Ruddlesden–Popper O7Sr3Ti2 (001) surface (No. 139) | DFT-r2SCAN | specific surface energy 0.7 J m⁻²